DFT results

According to LAK on r2SCAN geometries, a Ga atom (bonded to 5 O and 1 H; to 6 O without the defect; 2.07 Å from the defect) at an O vacancy holding two H (charge 0; as two H on metals; the missing O was bonded to 3 Ga; nearest metals Ga at 2.0 Å, Ga at 2.1 Å, Ga at 2.5 Å, Ga at 3.4 Å and In at 3.5 Å) in amorphous ternary oxide containing indium and gallium in a mole ratio of 1 to 5 (remark: such values missed their lab check; a learned potential made the glass; the sign means little, as η is near 1) has a quadrupole coupling C_Q of ⁷¹Ga of 10.7 MHz. According to LAK on r2SCAN geometries, a Ga atom (bonded to 5 O at 1.90 to 2.04 Å) in amorphous ternary oxide containing indium and gallium in a mole ratio of 1 to 1 (pristine structure from quench run 5) (remark: such values missed their lab check; a learned potential made the glass) has a quadrupole coupling C_Q of ⁷¹Ga of 14.3 MHz. At the r²SCAN level, a Ga atom (bonded to 4 O; 3.96 Å from the defect) at interstitial H (charge -1; as H on metal; nearest metals Zn at 1.6 Å, Ga at 1.7 Å, Ga at 3.2 Å, Ga at 3.5 Å and Zn at 3.6 Å) in amorphous In-Ga-Zn oxide (In:Ga:Zn = 2:3:1) (remark: such values missed their lab check; a learned potential made the glass; usually not the lowest form at this charge) shows a quadrupole coupling C_Q of ⁷¹Ga of -16.0 MHz and a field-gradient asymmetry η of 0.69. According to HSE06 on r2SCAN geometries, a Ga atom (bonded to 5 O; 3.86 Å from the defect) at interstitial H (charge -1; as H on metal; nearest metals Ga at 1.6 Å, Ga at 2.0 Å, Ga at 2.7 Å, Ga at 2.9 Å and Ga at 2.9 Å) in Ga$_{2}$O$_{3}$ in the amorphous phase (remark: such values missed their lab check; a learned potential made the glass; usually not the lowest form at this charge) has a quadrupole coupling C_Q of ⁷¹Ga of -17.5 MHz. According to r2SCAN with semicore states, a Ga atom (bonded to 5 O at 1.87 to 2.22 Å) in amorphous ternary oxide containing indium and gallium in a mole ratio of 1 to 2 (pristine structure from quench run 3) (remark: such values missed their lab check; a learned potential made the glass) has a quadrupole coupling C_Q of ⁷¹Ga of -19.5 MHz. At the HSE06 on r2SCAN geometries level, a Ga atom (bonded to 5 O; 3.49 Å from the defect) at interstitial H (charge +1; as a hydroxyl; nearest metals Zn at 2.4 Å, Ga at 2.5 Å, In at 2.7 Å, Zn at 2.8 Å and Zn at 2.9 Å) in amorphous In-Ga-Zn-O (In:Ga:Zn = 1:2:1) (remark: such values missed their lab check; a learned potential made the glass; the sign means little, as η is near 1) shows a quadrupole coupling C_Q of ⁷¹Ga of -14.3 MHz. At the LAK on r2SCAN geometries level, a Ga atom (bonded to 4 O; 3.61 Å from the defect) at interstitial H (charge -1; as a hydroxyl; nearest metals Zn at 2.5 Å, Ga at 2.5 Å, Ga at 2.5 Å, Ga at 2.6 Å and Ga at 2.8 Å) in amorphous ternary oxide containing gallium and zinc in a mole ratio of 5 to 1 (remark: such values missed their lab check; a learned potential made the glass; metals trap two of the electrons; includes a lasting rearrangement of the glass) shows a quadrupole coupling C_Q of ⁷¹Ga of -9.7 MHz. According to LAK on r2SCAN geometries, a Ga atom (bonded to 4 O; 2.24 Å from the defect) at an O vacancy holding one H (charge -1; as H on metal; the missing O was bonded to 1 In, 1 Ga and 1 Zn; nearest metals Ga at 1.5 Å, Zn at 1.7 Å, In at 2.3 Å, Zn at 3.0 Å and Zn at 3.3 Å) in low-density a-InGaZnO$_{4}$ (ρ = 5.24 g/cm³) (remark: such values missed their lab check; a learned potential made the glass; it may ionize in a larger cell; metals trap two of the electrons, and in HSE06 such forms are almost never as stable as charge +1) has a quadrupole coupling C_Q of ⁷¹Ga of 12.8 MHz. According to HSE06 on r2SCAN geometries, a Ga atom (bonded to 4 O; 3.74 Å from the defect) at an O vacancy with one H 3.0 Å away (charge -1; as H on metal; the missing O was bonded to 2 Ga and 2 Zn; the metals nearest to the vacant site are Ga at 1.1 Å, Ga at 1.7 Å, Zn at 2.5 Å, Ga at 3.2 Å and Zn at 3.4 Å) in amorphous ternary oxide containing gallium and zinc in a mole ratio of 2 to 1 (remark: such values missed their lab check; a learned potential made the glass; metals trap two of the electrons; includes a lasting rearrangement of the glass) has a quadrupole coupling C_Q of ⁷¹Ga of -19.6 MHz. At the HSE06 on r2SCAN geometries level, a Ga atom (neighbours O at 1.83, 1.85 and 1.86 Å; H at 1.71 Å; nearest metal In at 3.04 Å; 1.71 Å from the defect) at an O vacancy holding one H (charge +1; as H on metal; the missing O was bonded to 2 Ga and 1 Zn; nearest metals Ga at 1.9 Å, Ga at 1.9 Å, Zn at 2.3 Å, Zn at 3.6 Å and Zn at 3.7 Å) in amorphous In-Ga-Zn-O (In:Ga:Zn = 1:4:1) (remark: such values missed their lab check; a learned potential made the glass) shows a quadrupole coupling C_Q of ⁷¹Ga of 13.6 MHz and a field-gradient asymmetry η of 0.72. According to r²SCAN, a Ga atom (bonded to 5 O and 1 H; to 5 O without the defect; 1.80 Å from the defect) at interstitial H (charge -1; as H on metal; nearest metals Zn at 1.7 Å, Ga at 1.8 Å, Zn at 3.1 Å, Zn at 3.2 Å and Ga at 3.2 Å) in amorphous ternary oxide containing gallium and zinc in a mole ratio of 1 to 1 (remark: such values missed their lab check; a learned potential made the glass; usually not the lowest form at this charge) has a quadrupole coupling C_Q of ⁷¹Ga of -12.2 MHz and a field-gradient asymmetry η of 0.26. According to r²SCAN, a Ga atom (bonded to 4 O; 2.64 Å from the defect) at interstitial H (charge -1; as a hydroxyl; nearest metals Ga at 2.3 Å, Ga at 2.5 Å, Ga at 2.6 Å, Zn at 2.6 Å and In at 2.6 Å) in amorphous In-Ga-Zn-O (In:Ga:Zn = 2:1:2) (remark: such values missed their lab check; a learned potential made the glass; metals trap two of the electrons, and in HSE06 such forms are almost never as stable as charge +1; includes a lasting rearrangement of the glass) has a quadrupole coupling C_Q of ⁷¹Ga of 19.1 MHz and a field-gradient asymmetry η of 0.79.